DFT results

When Ag_Li in Li [Im3̄m, cubic] (substitution level 1/54) is calculated with DFT (r2SCAN), the density of electronic states g(E) within roughly 0.4 eV on either side of the Fermi level is 0.445 states/eV per atom.